MgCrVS4 in Imma by r²SCAN → volume 19.1 Å³/atom